Computed values

crystal & symmetry & method & net magnetization [μB/atom] \\
\hline
Sc₂Fe₂Zn & Immm & DFT (LDA) & 0.37 \\